Calculated properties

* ZrO2:Si,Ce (3.12 and 3.12 cat%, respectively) in the monoclinic P21/c phase, no applied stress, one SQS realization with cell contents Zr30SiCeO64: r2SCAN+rVV10 monoclinic cell angle 99.7 deg, cell volume per cation 35.41 Å3